First-principles data

Crystal	System	Theory	Remark	Result
2×1-reconstructed silicon (100) surface with each dimer capped by one NH2 and one H, every NH2 at the same end along the row	reaction N-H* + MgCp2 → N-Mg(C5H5)* + CpH (first ligand exchange), 1.18 nm² cell	rev-vdW-DF2//r2SCAN+rVV10	r2SCAN+rVV10 missed its lab check on barriers	activation barrier (from the adsorbed state) 0.77 eV; transition-state energy (relative to the separated reactants) -0.16 eV; reverse barrier (from the adsorbed products) 0.33 eV; overall barrier (largest rise from any state to a later one, desorption included) 0.78 eV
a-SiO2 (4.1 OH/nm²)	reaction C2H3O2* + H2 → AcOH + H* at a full inhibitor layer of acetic acid (bound by AcOH + OH* → C2H3O2* + H2O; 3.4 per nm²), 1.45 nm² cell	rev-vdW-DF2//r2SCAN+rVV10	r2SCAN+rVV10 missed its lab check on layers' densities and losses; one patch of a glass that a learned potential made; the slab has a lower form	activation barrier (from the adsorbed state) 1.69 eV; transition-state energy (relative to the separated reactants) 1.58 eV; reaction energy (from the separated reactants to the adsorbed products) 0.60 eV; reaction energy (from the separated reactants to the separated products) 1.04 eV; desorption energy of the gaseous product 0.44 eV